First-principles data

Calculations on hexagonal CrC₂ (P6/mmm, #191) with DFT-r2SCAN (remark: not the ground state) yield a density of electronic states g(E) within roughly 0.2 eV on either side of the Fermi level of 0.347 states/eV per atom, a Fermi-surface average of vF of 4.263 10⁵ m/s, a near-EF spin polarization of -23.38 % and a largest atomic spin magnetic moment of 2.266 μB.

With DFT-PBEsol, we obtain for cubic Hf₅SnN₈ (F4̄3m, #216) an average volume per atom of 13.1 A^3/atom.

With rev-vdW-DF2, we obtain for monoclinic CrPd₂O₆ (C2/m, #12) ((001)-layered antiferromagnetic order) a net spin moment of 0.00 μ_B/atom.

With BEEF-vdW, we obtain for orthorhombic Hf₆AlGaN₂ (Amm2, #38) (+1.6% strain applied along the [001] axis) an average volume per atom of 16.8 A^3/atom.

With SCAN, we obtain for cubic WCo₂ (Fd3̄m, #227) a density of electronic states g(E) within roughly 0.2 eV on either side of the Fermi level of 1.148 states/eV per atom, a near-EF spin polarization of -20.51 % and a largest atomic spin magnetic moment of 1.797 μB.

Calculations on trigonal Mg₂TeCl₂ (P3̄m1, #164) with rev-vdW-DF2 yield a bulk modulus B0 of 28 GPa.

With optB88-vdW, we obtain for rhombohedral RhCu₅ (R32, #155) (remark: doubtful: it includes the strain energy of another functional's geometry) a ΔEf of 0.04 eV/atom.

With DFT-HSE06, we obtain for trigonal Cs₂LiTiCl₆ (P3̄m1, #164) a ΔEf of -2.07 eV/atom.

Calculations on Ta2WMoCo8 (P3m1) with SevenNet-l3i5 (machine-learned potential) (remark: without LO-TO splitting) yield a maximum zone-center phonon frequency (no LO-TO splitting) of 374 cm-1.

Calculations on tetragonal Hf₂CrNi (P4/mmm, #123) with OFR2 yield a net spin moment of 0.20 μ_B/atom.

With SevenNet-0 (machine-learned potential), we obtain for hexagonal LiSr₂AgP₂ (P6̄m2, #187) a ΔEf of -0.88 eV/atom.

With r2SCAN0, we obtain for tetragonal LiZn₂AlO₄ (I4̄2m, #121) a computed lowest direct band-gap energy E_dir of 5.378 eV.